First-principles data

diffusion of the Si self-interstitial along the (114)[1-10] symmetric tilt grain boundary in C11b WSi2 by RPBE (remark: not checked against measurements) => segregation energy from the same defect in bulk WSi2 (negative if bound) -3.47 eV